Task: estimate the transition-state theory on rev-vdW-DF2//r2SCAN+rVV10 result for Mo(CO)6 adsorbed on a full inhibitor layer of hexanethiol (bound by HexSH + OH* → C6H13S* + H2O; 4.5 per nm²), less one molecule per cell, on a-Al<sub>2</sub>O<sub>3</sub> slab with 7.2 surface OH per nm² (1.11 nm² cell, gas at 10 Pa) (remark: not checked against measurements; one patch of a glass that a learned potential made; the slab has a lower form; with estimated vibrations).
Answer: log10 of the equilibrium fractional coverage by the intact molecule, ignoring reactions (250 °C) -8.9

Q: What does ωB97M-V//ωB97X-D3(BJ) give for gaseous HfO(OH)2 (name: dihydroxooxohafnium)?
A: The change in the cation's energy on relaxing from the neutral's geometry is -1.07 eV and the change in the anion's energy on relaxing from the neutral's geometry is -0.10 eV.